1. Ba₂Ag₂SbP [P6̄m2]: r2SCAN+rVV10 mean Bader atomic volume of barium 27.2 Å^3, mean Bader atomic volume of silver 24.8 Å^3, mean Bader atomic volume of antimony 36.2 Å^3, mean Bader atomic volume of phosphorus 30.9 Å^3
2. CaMg₂Au₄ [Immm]: r2SCAN meta-GGA mean Bader atomic volume of calcium 13.4 Å^3, mean Bader atomic volume of magnesium 6.3 Å^3, mean Bader atomic volume of gold 29.1 Å^3
3. Ni₈AlSi₂ [Immm]: r2SCAN meta-GGA mean Bader atomic volume of nickel 11.9 Å^3, mean Bader atomic volume of aluminum 5.0 Å^3, mean Bader atomic volume of silicon 10.4 Å^3
4. Na₃Fe₂Se₄ [Pnma]: r2SCAN meta-GGA mean Bader atomic volume of sodium 10.1 Å^3, mean Bader atomic volume of iron 13.2 Å^3, mean Bader atomic volume of selenium 38.7 Å^3